First-principles data

an adlayer of CH3 on Al/Ru-terminated RuAl(110), 1.01 nm² cell by optB88-vdW//rev-vdW-DF2 (remark: not checked against measurements) => average adsorption energy per adsorbate at a coverage of 10.9 nm⁻² (negative if bound) -1.56 eV, average adsorption energy per adsorbate at a coverage of 11.8 nm⁻² (negative if bound) -1.38 eV
adlayer of cod on Al/Cu-terminated η2-CuAl(001) (axes b < c < a), 1.48 nm² cell, cod: 1,5-cyclooctadiene by rev-vdW-DF2 (remark: not checked against measurements; at best metastable in rev-vdW-DF2; a forced packing, past saturation) => average adsorption energy per adsorbate at a coverage of 4.7 nm⁻² (negative if bound) 1.13 eV